Computed values

lead manganese bromide PbMn2Br6 (C2/m, no. 12), atomically thin sheet, 2L
functional: HISS
EA: 3.45 eV

cesium aluminum hydride CsAlH2 (Cmcm, no. 63), (100) surface plane, film thickness 8.9 Å
functional: r2SCAN+SOC
EA: 1.92 eV

silver copper aluminum telluride AgCuAl2Te4 (I-42m, no. 121), (100) surface plane, film thickness 12.1 Å
functional: r²SCAN
EA: 4.32 eV

lead telluride PbTe2 (Pnnm, no. 58), (010) surface plane, film thickness 11.8 Å
functional: HSE06
EA: 4.01 eV